DFT results

| Compound | Space group | System | Theory | Result |
|---|---|---|---|---|
| WFe<sub>2</sub>Al | #123 | (110) face, 12.1 Å thin film | GGA-PBEsol | γ<sub>surf</sub> 2.76 J m-2 |
| MnPd6Bi | P4/mmm | neutral Bi vacancy, 32-atom cell, from the pure elements | GGA-PBEsol | formation energy 2.70 eV |